Calculated properties

At the r2SCAN+rVV10 level, rhombohedral AuPd<sub>3</sub>Te<sub>6</sub> (R3) shows a spectral extent of optical hyperbolicity of 0.00 eV and an average interband contribution to Im(ε) in the 800–2500 nm range of 46.
According to DFT-HSE06, rhombohedral ZrCe<sub>3</sub>Li<sub>4</sub>Se<sub>8</sub> (R-3m) has a calculated E<sub>g</sub> of 0.18 eV.
According to DFT-r2SCAN, rhombohedral GaRu<sub>4</sub>Mn<sub>2</sub>Ge (R-3m) has a maximum sphere-projected spin moment of 3.19 Bohr magnetons.
At the DFT-HSE06 level, triclinic Fe<sub>3</sub>Cr<sub>2</sub>SnP<sub>6</sub>O<sub>24</sub> (P1) shows a calculated minimum direct energy gap of 1.75 eV.